{"formula": "a free-standing (101) film of 5 cation layers cut from tetragonal (P42/nmc) Hf0.5Zr0.5O2", "case": "indexed on a 3.6 × 3.6 × 5.2 Å cell, Hf and Zr in alternate planes, with 4 × (O replaced by NH) on each face per 45 Å² cell", "xc": "r2SCAN+rVV10", "remark": "not checked against measurements", "surface stress f along the 7.16 Å cell axis (f > 0 for tension) [N/m]": 3.43, "τ_⊥ (surface stress normal to the 7.16 Å cell edge, tension positive) [N/m]": 3.68, "surface shear stress magnitude along the 7.16 Å cell vector [N/m]": 0.98}